Q: What does DFT (PBE) give for vacancy-ordered double perovskite Rb$_2$MnCl$_6$ (#225)?
A: The net spin moment is 0.00 μB per atom.

Q: What does vdW-DF2 give for NO3Br (Cmc21)?
A: The net spin moment is 0.00 μB per atom.

Q: What does DFT (r2SCAN) give for Sc$_2$FeBeSi (scandium iron beryllium silicide) (#12)?
A: The net spin moment is 0.30 μB per atom.

Q: What does DFT (PBE) give for LaAgPb intermetallic (#186)?
A: The net spin moment is 0.00 μB per atom.

Q: What does HSE06+D3 give for LaHfO$_2$N (#19)?
A: The net spin moment is 0.00 μB per atom.

Task: estimate the r2SCAN+rVV10 result for RbSnBr$_3$ (rubidium tin bromide) (#33).
Answer: net spin moment 0.00 μB per atom

Q: What does r2SCAN+rVV10 give for NbOF$_3$ (#113)?
A: The net spin moment is 0.00 μB per atom.

Q: What does DFT (r2SCAN) give for full-Heusler Fe2TiGe (Fm-3m)?
A: The net spin moment is 0.00 μB per atom.

Q: What does DFT (r2SCAN) give for RuAsSe (P213)?
A: The net spin moment is 0.25 μB per atom.

Task: estimate the DFT (PBE) result for Ca$_3$Sb (calcium antimonide) (#194).
Answer: net spin moment 0.00 μB per atom

Task: estimate the r2SCAN+rVV10 result for K3NaP6 (F222).
Answer: net spin moment 0.00 μB per atom

Task: estimate the DFT (PBE) result for BaPdF$_4$ (barium palladium fluoride) (#140).
Answer: net spin moment 0.00 μB per atom

Task: estimate the DFT (r2SCAN) result for Ra$_2$PbWO$_6$ (radium lead tungsten oxide) (#12).
Answer: net spin moment 0.00 μB per atom

Q: What does r2SCAN+rVV10 give for Rb$_2$(N$_3$)Br (#127)?
A: The net spin moment is 0.00 μB per atom.

Task: estimate the DFT (r2SCAN) result for WC-type ZrTe.
Answer: net spin moment 0.00 μB per atom

Q: What does DFT (r2SCAN) give for YIn$_2$ intermetallic (#194)?
A: The net spin moment is 0.00 μB per atom.

Q: What does r2SCAN+rVV10 give for Mn$_6$Sb$_2$Se$_3$ (#160)?
A: The net spin moment is 0.01 μB per atom.

Q: What does r2SCAN+rVV10 give for KSbSe$_2$ (#15)?
A: The net spin moment is 0.00 μB per atom.

Task: estimate the DFT (r2SCAN) result for NaYRuH$_6$ (sodium yttrium ruthenium hydride) (#216).
Answer: net spin moment 0.00 μB per atom

Q: What does DFT (r2SCAN) give for ordered Cs$_{0.5}$K$_{0.5}$MnP (#129)?
A: The net spin moment is 0.00 μB per atom.

Q: What does r2SCAN+U give for CrTeO₃ (#62)?
A: The net spin moment is 0.00 μB per atom.

Task: estimate the r2SCAN+U result for RbCuCoF7 (P21).
Answer: net spin moment 0.20 μB per atom

Task: estimate the r2SCAN+rVV10 result for RbTlRe$_2$O$_8$ (rubidium thallium rhenium oxide) (#82).
Answer: net spin moment 0.00 μB per atom

Task: estimate the DFT (r2SCAN) result for CdAl$_2$SeS$_3$ (#1).
Answer: net spin moment 0.00 μB per atom